RPBE ΔSCF on r2SCAN+rVV10 geometries gives a P atom (bonded to 3 Cl, and to Rh of the surface) of intact adsorbed PCl3 on pristine Rh(111) (coverage 1.01 × 10¹⁴ cm⁻²) (remark: its lab check passed, but had no case like this; at best metastable, as a reacted form is lower) a P 2p3/2 BE (vs. E_F, one-point calibration to experiment) of 131.84 eV. RPBE ΔSCF on r2SCAN+rVV10 geometries gives a P atom (bonded to 3 O and C) of intact adsorbed BuPO3H2 on pristine Cu(111) (coverage 0.67 × 10¹⁴ cm⁻²) (remark: its lab check passed, but had no case like this) a P 2p3/2 BE (vs. E_F, one-point calibration to experiment) of 133.70 eV.